Simulation summary

DFT (r2SCAN) gives Ba2GaSe (space group Cmcm) (shear strain of +3% between the [100] and [001] directions) a density of states within about 0.2 eV of the Fermi level of 0.619 states/eV per atom, an energy relative to the unstrained cell of 2.769 meV/atom and a shear stress of 0.795 GPa. DFT (PBEsol) gives SrPtGa2Si (space group I4mm) (at 10 GPa) a density of states within about 0.2 eV of the Fermi level of 0.372 states/eV per atom. hybrid DFT (HSE06) predicts that MnRu5Si4 (space group P4/mmm) (remark: not the ground state) has a density of states within about 0.2 eV of the Fermi level of 0.227 states/eV per atom and a largest spin moment on one atom of 4.165 μB. r2SCAN+rVV10 gives Cd2HgTe3 (space group I4/mmm) a density of states within about 0.2 eV of the Fermi level of 0.446 states/eV per atom. DFT (PBEsol) gives BaMgAuSi2 (space group I-4m2) a density of states within about 0.2 eV of the Fermi level of 0.288 states/eV per atom, a shear modulus (Hill average) of 48.69 GPa, a Young's modulus (Hill average) of 119.0 GPa, an elastic constant C11 of 124.1 GPa, an elastic constant C12 of 37.50 GPa and an elastic constant C13 of 47.22 GPa. SCAN gives Si2C3 (space group Imm2) (at 2 GPa) a density of states within about 0.2 eV of the Fermi level of 0.130 states/eV per atom. HSE12s predicts that NiAu2Sn4 (space group R-3m) has a density of states within about 0.2 eV of the Fermi level of 0.353 states/eV per atom. LAK gives HfVS4 (space group C2/m) (lattice parameters set to HfSnS4 values) a density of states within about 0.2 eV of the Fermi level of 0.246 states/eV per atom, a spin polarisation near the Fermi level of 84.22 % and a largest spin moment on one atom of 1.200 μB. mBEEF predicts that La2FeIr4Ga3 (space group P-4m2) (remark: not the ground state) has a density of states within about 0.2 eV of the Fermi level of 0.640 states/eV per atom, a spin polarisation near the Fermi level of -33.79 % and a largest spin moment on one atom of 3.063 μB. MS0 gives Co3Pt5 (space group Pmm2) a density of states within about 0.2 eV of the Fermi level of 0.869 states/eV per atom, a spin polarisation near the Fermi level of -9.92 % and a largest spin moment on one atom of 2.094 μB. DFT (r2SCAN) predicts that Ta3C4 (space group Immm) (remark: doubtful: the cell's symmetry or starting geometry may have kept it from a lower structure) has a density of states within about 0.2 eV of the Fermi level of 0.373 states/eV per atom. DFT (PBEsol) gives LaRhGa (space group P-62m) a density of states within about 0.2 eV of the Fermi level of 0.826 states/eV per atom.